- beta-Sn (I41/amd), (110) surface, 8.4 Å film: DFT-LDA work function 4.60 eV; vs measured: Sn (I41/amd): work function 4.39 eV (approximate, photoelectric threshold)